[rev-vdW-DF2] dissociation of adsorbed CH₄ into adsorbed CH₃ and H on CHC-precovered Rh(111) (4.0 CHC per nm²), 1.01 nm² cell (remark: the surface itself rearranges; the layer rearranges into a lower form than its reference): transition-state C–H bond length for the bond being broken = 1.53 Å, ν‡ (magnitude of the imaginary frequency, fixed slab) = 912 cm^-1, q_Bader(ads) at the TS = -0.03 e, zero-point vibrational energy correction to the forward reaction barrier = -0.12 eV
[rev-vdW-DF2] conversion of adsorbed CHC and adsorbed oxygen into adsorbed C2 and adsorbed OH on Co(0001): transition-state C–H bond length for the bond being broken = 1.44 Å, transition-state H–O distance for the bond being formed = 1.24 Å, ν‡ (magnitude of the imaginary frequency, fixed slab) = 1565 cm^-1, q_Bader(ads) at the TS = -1.62 e, zero-point vibrational energy correction to the forward reaction barrier = -0.14 eV
[rev-vdW-DF2] reaction PhMe* → cyclo[C(CH2)CHCHCHCHCH]* + H* on Mo(110): transition-state C–H bond length for the bond being broken = 1.47 Å, ν‡ (magnitude of the imaginary frequency, fixed slab) = 908 cm^-1, q_Bader(ads) at the TS = -1.06 e, zero-point vibrational energy correction to the forward reaction barrier = -0.13 eV
[rev-vdW-DF2] conversion of adsorbed CHCHCCH₂O and adsorbed oxygen into adsorbed CHCHCCHO and adsorbed OH on Ru(10-15): transition-state C–H bond length for the bond being broken = 1.55 Å, transition-state H–O distance for the bond being formed = 1.24 Å, ν‡ (magnitude of the imaginary frequency, fixed slab) = 1753 cm^-1, q_Bader(ads) at the TS = -1.79 e, zero-point vibrational energy correction to the forward reaction barrier = -0.19 eV
[rev-vdW-DF2] conversion of adsorbed Ir(CH₂CHCH₂) and adsorbed oxygen into adsorbed Ir(CH₂CHCH) and adsorbed OH on Ir(211): transition-state C–H bond length for the bond being broken = 1.36 Å, transition-state H–O distance for the bond being formed = 1.24 Å, ν‡ (magnitude of the imaginary frequency, fixed slab) = 1418 cm^-1, q_Bader(ads) at the TS = -0.58 e, zero-point vibrational energy correction to the forward reaction barrier = -0.15 eV
[rev-vdW-DF2] decomposition of surface-bound CH₃OH to surface-bound CH₂OH and hydrogen adatom on Ni(111): transition-state C–H bond length for the bond being broken = 1.56 Å, ν‡ (magnitude of the imaginary frequency, fixed slab) = 857 cm^-1, q_Bader(ads) at the TS = -0.04 e, zero-point vibrational energy correction to the forward reaction barrier = -0.19 eV
[rev-vdW-DF2] the reaction C2H6* → C2H5* + H* on Mo/N-terminated β-Mo2N(001): transition-state C–H bond length for the bond being broken = 1.53 Å, ν‡ (magnitude of the imaginary frequency, fixed slab) = 992 cm^-1, q_Bader(ads) at the TS = -0.37 e, zero-point vibrational energy correction to the forward reaction barrier = -0.14 eV
[rev-vdW-DF2] H loss from CH₂NH* to give CHNH* and H* on the Si-terminated (210) facet of TiSi (axis convention b < c < a): transition-state C–H bond length for the bond being broken = 1.60 Å, ν‡ (magnitude of the imaginary frequency, fixed slab) = 938 cm^-1, q_Bader(ads) at the TS = -1.39 e, zero-point vibrational energy correction to the forward reaction barrier = -0.14 eV
[rev-vdW-DF2] *CH₃CH₂NHCH₃ → *CH₃NHCH₂CH₂ + *H on the Ni/Si-terminated NiSi(111) facet: transition-state C–H bond length for the bond being broken = 1.63 Å, ν‡ (magnitude of the imaginary frequency, fixed slab) = 1060 cm^-1, q_Bader(ads) at the TS = -0.30 e, zero-point vibrational energy correction to the forward reaction barrier = -0.15 eV
[rev-vdW-DF2] reaction CH3CH2CHC* → CH3CHCHC* + H* on Si-terminated ZrSi2(021) (axes c < a < b): transition-state C–H bond length for the bond being broken = 1.70 Å, ν‡ (magnitude of the imaginary frequency, fixed slab) = 849 cm^-1, q_Bader(ads) at the TS = -1.72 e, zero-point vibrational energy correction to the forward reaction barrier = -0.17 eV
[rev-vdW-DF2] the reaction CH3CH2CH3* → CH3CH2CH2* + H* on Si-terminated CoSi2(111): transition-state C–H bond length for the bond being broken = 1.45 Å, ν‡ (magnitude of the imaginary frequency, fixed slab) = 1210 cm^-1, q_Bader(ads) at the TS = -0.27 e, zero-point vibrational energy correction to the forward reaction barrier = -0.15 eV
[rev-vdW-DF2] *CCCHCC → *CCCCC + *H on the Al/Co-terminated CoAl(110) facet: transition-state C–H bond length for the bond being broken = 1.61 Å, ν‡ (magnitude of the imaginary frequency, fixed slab) = 1242 cm^-1, q_Bader(ads) at the TS = -2.26 e, zero-point vibrational energy correction to the forward reaction barrier = -0.19 eV
[rev-vdW-DF2] decomposition CH₃* → CH₂* + H* over Si-terminated IrSi(011), indexed with b < a < c: transition-state C–H bond length for the bond being broken = 1.63 Å, ν‡ (magnitude of the imaginary frequency, fixed slab) = 702 cm^-1, q_Bader(ads) at the TS = -0.66 e, zero-point vibrational energy correction to the forward reaction barrier = -0.11 eV
[rev-vdW-DF2] *C₂H₂ → *CHC + *H on the Al/Ni-terminated NiAl(110) facet: transition-state C–H bond length for the bond being broken = 1.53 Å, ν‡ (magnitude of the imaginary frequency, fixed slab) = 817 cm^-1, q_Bader(ads) at the TS = -1.54 e, zero-point vibrational energy correction to the forward reaction barrier = -0.17 eV
[rev-vdW-DF2] *C₂H₂ → *CHC + *H on the Al/Sc-terminated Al₃Sc(111) facet: transition-state C–H bond length for the bond being broken = 1.57 Å, ν‡ (magnitude of the imaginary frequency, fixed slab) = 1086 cm^-1, q_Bader(ads) at the TS = -1.99 e, zero-point vibrational energy correction to the forward reaction barrier = -0.19 eV
[rev-vdW-DF2] *CHNH → *CNH + *H on the Al/Ir-terminated IrAl(110) facet: transition-state C–H bond length for the bond being broken = 1.44 Å, ν‡ (magnitude of the imaginary frequency, fixed slab) = 713 cm^-1, q_Bader(ads) at the TS = -0.74 e, zero-point vibrational energy correction to the forward reaction barrier = -0.17 eV
[rev-vdW-DF2] transfer of one H atom from adsorbed cyclo[CH₂CH₂CHCHCH] to the Si-terminated (10-12) face of TaSi₂ to leave adsorbed CpH: transition-state C–H bond length for the bond being broken = 1.64 Å, ν‡ (magnitude of the imaginary frequency, fixed slab) = 928 cm^-1, q_Bader(ads) at the TS = -0.75 e, zero-point vibrational energy correction to the forward reaction barrier = -0.15 eV
[rev-vdW-DF2] the reaction CH3NCH2O* → CH3NCHO* + H* on Cu(111): transition-state C–H bond length for the bond being broken = 1.42 Å, ν‡ (magnitude of the imaginary frequency, fixed slab) = 836 cm^-1, q_Bader(ads) at the TS = -0.85 e, zero-point vibrational energy correction to the forward reaction barrier = -0.17 eV
[rev-vdW-DF2] reaction Cu(iPr-amd)* → Cu(CH3CH(CH2)NC(CH3)NCH(CH3)CH3)* + H* on Al-terminated θ-CuAl2(001) precovered with 21.9 Cu per nm², 1.83 nm² cell, iPr-amd: N,N'-diisopropylacetamidinate (remark: the surface itself rearranges; counts from the reactant's rearranged layer; the top may be too high, as its layer is in a higher form than the reactant's; the layer is metastable): transition-state C–H bond length for the bond being broken = 1.76 Å, ν‡ (magnitude of the imaginary frequency, fixed slab) = 881 cm^-1, q_Bader(ads) at the TS = -0.52 e, zero-point vibrational energy correction to the forward reaction barrier = -0.20 eV
[rev-vdW-DF2] CH₃NCH₂(ads) → CH₃NCH(ads) + H(ads) on Al-terminated Al₃Ti(110): transition-state C–H bond length for the bond being broken = 1.57 Å, ν‡ (magnitude of the imaginary frequency, fixed slab) = 755 cm^-1, q_Bader(ads) at the TS = -1.89 e, zero-point vibrational energy correction to the forward reaction barrier = -0.16 eV
[rev-vdW-DF2] the reaction CH3CH* → CH3C* + H* on Si-terminated hexagonal MoSi2(10-11): transition-state C–H bond length for the bond being broken = 1.58 Å, ν‡ (magnitude of the imaginary frequency, fixed slab) = 994 cm^-1, q_Bader(ads) at the TS = -1.44 e, zero-point vibrational energy correction to the forward reaction barrier = -0.15 eV